Computed values

formula & space group & system & method & result \\
\hline
rhombohedral Ni$_4$In$_7$Sb & #160 & - & DFT-PBE & lattice parameter a 4.400 angstrom; unit-cell parameter c 43.56 angstrom; mass density 7.913 g/cm3; average nearest-neighbor distance 2.676 angstrom; shortest bond length from Sb to its first coordination sphere 2.650 angstrom; distance from antimony to the furthest atom in its first coordination sphere 2.678 angstrom \\
hexagonal TaNbS$_2$Te$_2$ & #187 & (0001) in-plane biaxial strain of -1.5% & PBE+D3(BJ) & lattice parameter a 3.393 angstrom; unit-cell parameter c 12.43 angstrom; mass density 7.945 g/cm3; average nearest-neighbor distance 2.625 angstrom; shortest bond length from Te to its first coordination sphere 2.768 angstrom; distance from tellurium to the furthest atom in its first coordination sphere 2.768 angstrom \\